low-density amorphous structure of InGaZnO4 at 5.53 grams per cubic centimetre, O atom (bonded to 1 In, 1 Ga and 1 Zn at 1.82 to 2.09 Å), quenched, defect-free, sample ID 5 by r2SCAN with semicore states (remark: such values missed their lab check; a learned potential made the glass) => ¹⁷O NMR quadrupolar coupling parameter C_Q 4.17 MHz